SrPt2Sn2 (space group P4/nmm) by DFT (r2SCAN) => E_form -0.85 eV/atom
La3Au3Zn8 (space group C2/m) by DFT (r2SCAN) => ε2^inter(0.5 eV) 94, ε2^inter(0.75 eV) 60, ε2^inter(1 eV) 46, ε2^inter(1.25 eV) 34, ε2^inter(1.5 eV) 27, ε2^inter(2 eV) 21